Computed values

- ZnSe$_{2}$O$_{5}$ (Pbcn, #60), at 300 kelvin: r2SCAN phonon frequency at 50% of cumulative κ$_{lat}$ (grain size 100 nm) 55 cm-1, phonon frequency at 90% of cumulative κ$_{lat}$ (grain size 100 nm) 188 cm-1
- In2SnSiP4 (Fmm2), at 600 K: r2SCAN phonon frequency at 50% of cumulative κ$_{lat}$ (grain size 100 nm) 48 cm-1, phonon frequency at 90% of cumulative κ$_{lat}$ (grain size 100 nm) 96 cm-1
- Lu$_{2}$GeO$_{5}$ (Pnma, #62), at 600 kelvin: r2SCAN phonon frequency at 50% of cumulative κ$_{lat}$ (grain size 100 nm) 66 cm-1, phonon frequency at 90% of cumulative κ$_{lat}$ (grain size 100 nm) 232 cm-1
- CuGaTeS (I2$_{1}$2$_{1}$2$_{1}$, #24), at 300 kelvin: r2SCAN phonon frequency at 50% of cumulative κ$_{lat}$ (grain size 100 nm) 45 cm-1, phonon frequency at 90% of cumulative κ$_{lat}$ (grain size 100 nm) 80 cm-1
- half-Heusler TiIrSb, at 600 kelvin: r2SCAN phonon frequency at 50% of cumulative κ$_{lat}$ (grain size 100 nm) 82 cm-1, phonon frequency at 90% of cumulative κ$_{lat}$ (grain size 100 nm) 169 cm-1
- Mg$_{2}$CdO$_{3}$ (Cc, #9), at 300 kelvin: r2SCAN phonon frequency at 50% of cumulative κ$_{lat}$ (grain size 100 nm) 78 cm-1, phonon frequency at 90% of cumulative κ$_{lat}$ (grain size 100 nm) 285 cm-1
- spinel Mg$_{2}$SiO$_{4}$, at 600 kelvin: r2SCAN phonon frequency at 50% of cumulative κ$_{lat}$ (grain size 100 nm) 194 cm-1, phonon frequency at 90% of cumulative κ$_{lat}$ (grain size 100 nm) 390 cm-1
- thiospinel CuFeCr$_{4}$S$_{8}$, at 600 kelvin: r2SCAN phonon frequency at 50% of cumulative κ$_{lat}$ (grain size 100 nm) 75 cm-1, phonon frequency at 90% of cumulative κ$_{lat}$ (grain size 100 nm) 167 cm-1